DFT results

| Formula | Symmetry | Method | K_0 [GPa] |
|---|---|---|---|
| Ca₃La₂Ge₃O₁₂ | Ia3̄d | r2SCAN | 102 |
| ordered Sr₀.₂₅Ca₀.₇₅MgSi₂O₆ | P2 | r2SCAN+rVV10 | 123 |
| silver phosphide (Ag₂P₃) | C2/m | r2SCAN | 75 |
| strontium rhodium phosphide (SrRhP) | Pnma | r2SCAN+rVV10 | 51 |
| scandium palladium telluride (ScPd₅Te) | P4/mmm | r2SCAN | 136 |
| NiPdSn2 | Pmc21 | r2SCAN | 101 |
| SiPN₃ | Pmn2₁ | r2SCAN | 151 |
| ordered MgTe₀.₂₅Se₀.₅S₀.₂₅ | Pmn2₁ | r2SCAN | 48 |
| holmium tungsten carbide (Ho₂W₂C₃) | C2/m | r2SCAN | 184 |
| BiScO3 | R3c | r2SCAN+rVV10 | 101 |
| ordered Sr₀.₅Ca₀.₅WO₄ | I4̄ | r2SCAN | 78 |
| Ca-Zn-Bi compound CaZnBi₂ | I4/mmm | r2SCAN | 39 |